Calculated properties

According to DFT (PBEsol), B2 LaHg has an average DOS within approximately ±0.2 eV of the Fermi level of 1.348 states/eV per atom and an average Fermi velocity of 3.611 10⁵ m/s.